Computed values

Q: What does r2SCAN molecular dynamics give for one impact of a neutral 25 eV Ne atom on GaN(0001), with three Cl for every four top Ga atoms (incident at 90° to the surface plane, undeflected path 1.42 Å from Cl and 0.16 Å from Ga, respectively 1.8 Å above and 0.1 Å below the highest host atom, depth positive below that atom, target temperature 0 K) (remark: one trajectory, not a mean)?
A: The gain in potential energy (at 28.7 fs) is 7.22 eV, the gain in potential energy (at 33.6 fs) is 10.25 eV, the gain in potential energy (at 44.5 fs) is 13.01 eV, the gain in potential energy (at 68.6 fs) is 10.33 eV, the gain in potential energy (at 91.6 fs) is 10.28 eV and the gain in potential energy (at 105.5 fs) is 10.57 eV.

Task: estimate the PBEsol + non-self-consistent spin-orbit coupling on rescaled r2SCAN geometries result for a freestanding 0.55-nm-thick (100)-oriented thin film of IrSi (space group Pnma, no. 62) (atomic layers: 6, termination: Si on Ir (both faces), unrelaxed first interlayer spacing: 1.00 Å, temperature: 300 K, current direction: [001]) (remark: not checked against measurements).
Answer: ballistic conductance per width (Fermi level shifted by -0.2 eV) 4.77 G₀/nm, ballistic conductance per width (Fermi level shifted by -0.1 eV) 3.65 G₀/nm, ballistic conductance per width (Fermi level shifted by +0.1 eV) 4.40 G₀/nm and ballistic conductance per width (Fermi level shifted by +0.2 eV) 5.14 G₀/nm

Q: What does r2SCAN meta-GGA give for an N vacancy in a stack of amorphous Al2O3 sandwiched between TaN(001) electrodes, with an excess of 4.8 O per nm² (at interface 1, in the electrode monolayer next to the oxide, with 5 Ta–defect bonds, 8.0×10¹³ cm⁻²) (remark: one site in one model; includes a wider rearrangement of the stack; not checked against measurements)?
A: The formation energy at the electrode's Fermi level (against N2 molecules) is 2.23 eV.

Task: estimate the rev-vdW-DF2 result for the reaction N(CH3)2* + NH3* → HN(CH3)2* + NH2* on the Hf/N-terminated HfN(100) surface (remark: this method missed its lab check; the program warned about an electronic state; a lower minimum lies just before the saddle; the top lies below the separated reactants or products).
Answer: activation barrier from the separately adsorbed reactants -0.12 eV

Q: What does r2SCAN+rVV10//rev-vdW-DF2 give for the reaction RhH(PF3)2* + H* → Rh(PF3)2* + H2* on Al/Rh-terminated RhAl(110) (remark: this method puts whole depositions too far uphill)?
A: The reaction energy (each species adsorbed separately) is 0.22 eV.

Task: estimate the HSE06 ΔSCF on r2SCAN+rVV10 geometries result for an S atom (in CH3O3S, which has no bond to the surface; bonded to 3 O and C; accepting an H bond from O) of reacted MeSO3H (split into CH3O3S (with no bond to the surface) and H (on O)) on hydroxyl-covered (0001) face of alpha-Al2O3 bearing 15.3 bridged OH groups per square nanometre (θ = 0.73 nm⁻²) (remark: its lab check passed, but had no case like this; other products may be lower).
Answer: core-level S 2p3/2 binding energy (from the vacuum level of the adsorbate-free surface, calibrated to one measured line) 172.53 eV

Q: What does r2SCAN meta-GGA give for an O atom (bonded to 2 In and 2 Ga at 1.89 to 2.36 Å) in amorphous In-Ga-Zn oxide (In:Ga:Zn = 2:2:1) (defect-free, quenched sample 2) (remark: such values missed their lab check; a learned potential made the glass; the sign means little, as η is near 1)?
A: The quadrupole coupling C_Q of ¹⁷O is 2.96 MHz and the field-gradient asymmetry η is 0.91.

Q: What does r2SCAN+rVV10 give for a rearranged form of hydroxylated hexagonal La2O3(0001), with OH, after adsorbing 6.7 HF per nm² (1.20 nm² cell) (remark: a rebuilt layer, which a real surface needn't reach; from a provisional projection)?
A: The mean ICOHP of the intact back bonds to O before the modification (lifted surface La bonded to 3 F of the added atoms) is -3.50 eV and the mean ICOHP of the intact back bonds to O after the modification (lifted surface La bonded to 3 F of the added atoms) is -3.05 eV.